## LaRh6Ge4 [No. 187]
r2SCAN results
net magnetic moment: 0.00 μB/atom

## NaYVO4 [P4/nmm]
r²SCAN+U results
net magnetic moment: 0.00 μB/atom

## CuNiF6 [No. 148]
PBE results
net magnetic moment: 0.12 μB/atom

## KRhIrSb2 [No. 129]
r2SCAN results
net magnetic moment: 0.00 μB/atom

## Cs2RbCaF5 [Pmm2]
r2SCAN results
net magnetic moment: 0.00 μB/atom

## Cd2Ni3F12 [No. 148]
r²SCAN+U results
remark: the magnetic order is undecided
net magnetic moment: 0.24 μB/atom

## Y2HgTe4 [No. 6]
r2SCAN results
net magnetic moment: 0.00 μB/atom

## cubic Laves phase YCo2 [Fd-3m]
r2SCAN results
net magnetic moment: 0.68 μB/atom
expt.: YCo2 (amorphous): saturation moment per atom = 1.07 μB (per Co atom, extrapolated to 0 K)

## Ba3VN3 [No. 176]
r2SCAN results
net magnetic moment: 0.14 μB/atom

## GaSCl [I41md]
PBE results
net magnetic moment: 0.00 μB/atom

## SrMn2O4 [Ama2]
r2SCAN results
net magnetic moment: 0.00 μB/atom

## MnAsO4·H2O [No. 15]
r²SCAN+U results
net magnetic moment: 0.00 μB/atom

## MgBe2MnTe4 [I-42m]
r²SCAN+rVV10 results
net magnetic moment: 0.00 μB/atom

## BaCoSi2O6 [P-421m]
r²SCAN+U results
remark: the magnetic order is undecided
net magnetic moment: 0.00 μB/atom

## Cs2Ga2Te3Se [No. 44]
r2SCAN results
net magnetic moment: 0.00 μB/atom

## Sr3Zn2Ga4 [No. 189]
r2SCAN results
net magnetic moment: 0.00 μB/atom